Calculated properties

crystal & case & theory & remark & ε$_{∞}$ along a & clamped-ion permittivity along the b axis & cc component of the high-frequency dielectric tensor ε$_{∞}$ \\
\hline
Ruddlesden-Popper Sr$_{4}$Ti$_{3}$O$_{10}$ supercell (2 f.u.) in which Sn replaces 2 of the Ti atoms & lowest arrangement found, stress-free, space group Cmce, the ideal Ruddlesden-Popper cell's axes a ≤ b & PBEsol on r²SCAN+rVV10 geometries & this method missed its lab check; the Ruddlesden-Popper cell can't hold tilts that may lower it; functionals give different space groups & 5.13 & 5.13 & 4.94 \\